First-principles data

The initial uptake of GeCl4 with no inhibitor on Si(100)-(2×1):Cl with one Cl per dimer atom versus amorphous SiO₂ with 4.1 OH nm⁻² (precursor pressure of 10 Pa) was studied in transition-state theory on HSE06-D3(BJ)//r2SCAN+rVV10 (no better than guessing on published processes) (remark: r2SCAN+rVV10 missed its lab check on sticking probabilities; first steps on ideal surfaces, not a film's selectivity; one patch of a glass that a learned potential made; the limits are for a further step that takes 1 s or no time; the reference surface relaxed to a lower form; the slab has a lower form; this approach missed its lab check on selectivity; uptake on Cl-terminated Si may be too high; uptake on SiO2 may be too high), where its lower-limit uptake-rate ratio of chlorine-passivated silicon to SiO₂ at 400 °C (log10 scale) equals -18.2, its lower-limit uptake-rate ratio of chlorine-passivated silicon to SiO₂ at 500 °C (log10 scale) equals -17.5, its lower-limit uptake-rate ratio of chlorine-passivated silicon to SiO₂ at 600 °C (log10 scale) equals -16.9, its log₁₀ of the Cl-terminated Si to SiO₂ uptake-rate ratio at 400 °C (upper limit) equals -10.8, its log₁₀ of the Cl-terminated Si to SiO₂ uptake-rate ratio at 500 °C (upper limit) equals -9.3 and its log₁₀ of the Cl-terminated Si to SiO₂ uptake-rate ratio at 600 °C (upper limit) equals -8.1.